formula  system  method  remark  E_th (thermochemical, 0 K) [eV]
gas-phase dissociative ionization e⁻ + SbH2(OtBu) → SbH2 + OtBu⁺ (rearranged) + 2 e⁻  -  B2GP-PLYP-D3(BJ)//ωB97X-D3(BJ)  not checked against measurements  8.60
gas-phase dissociative electron attachment e⁻ + BCl2(hfac) → BCl2 + hfac⁻  hfac: hexafluoroacetylacetonato  ωB97M-V//ωB97X-D3(BJ)  not checked against measurements  1.56
the gas-phase ion-pair formation e⁻ + IrCp(vtms) → Ir(vtms)⁺ (rearranged) + Cp⁻ + e⁻  vtms: vinyltrimethylsilane  ωB97M-V//ωB97X-D3(BJ)  not checked against measurements  8.49
gas-phase dissociative electron attachment e⁻ + La(NHMe)3 → La(NHMe)2⁻ + NHMe  -  r²SCAN-D4//ωB97X-D3(BJ)  not checked against measurements  2.90
the gas-phase dissociative ionization e⁻ + CoCp(vtms) → CoCp + SiMe3(vinyl)⁺ + 2 e⁻  vtms: vinyltrimethylsilane  B2GP-PLYP-D3(BJ)//ωB97X-D3(BJ)  not checked against measurements; spin-contaminated  10.65
the gas-phase dissociative ionization e⁻ + Cu(acac)(thf) → Cu(thf) + acac⁺ (rearranged) + 2 e⁻  acac: acetylacetonato, thf: tetrahydrofuran  ωB97M-V//ωB97X-D3(BJ)  not checked against measurements  12.28
the gas-phase dissociative electron attachment e⁻ + Ru(NH2)(hfac)(CO)2 → Ru(NH2)(hfac)(CO)⁻ + CO  hfac: hexafluoroacetylacetonato  PBE0-D3(BJ)//ωB97X-D3(BJ)  not checked against measurements  -0.71
gas-phase dissociative ionization e⁻ + WCl5(NEt2) → WCl5 + NEt2⁺ (rearranged) + 2 e⁻  -  PBE0-D3(BJ)//ωB97X-D3(BJ)  not checked against measurements  7.25
gas-phase dissociative ionization e⁻ + SbCl2(NEtMe) → SbCl(NEtMe) + Cl⁺ + 2 e⁻  -  CCSD(T)//ωB97X-D3(BJ)  not checked against measurements  16.41
gas-phase ion-pair formation e⁻ + LaCl3(thf) → LaCl3⁻ + THF⁺ + e⁻  thf: tetrahydrofuran  PBE0-D3(BJ)//ωB97X-D3(BJ)  not checked against measurements  8.92
gas-phase dissociative electron attachment e⁻ + GaF3(NCMe) → GaF2(NCMe) + F⁻  NCMe: acetonitrile  CCSD(T)//ωB97X-D3(BJ)  not checked against measurements  2.42
gas-phase ion-pair formation e⁻ + Cr(CO)5(NCMe) → Cr(CO)5⁻ + MeCN⁺ + e⁻  NCMe: acetonitrile  ωB97M-V//ωB97X-D3(BJ)  not checked against measurements; the double hybrid and the other functionals disagree  11.19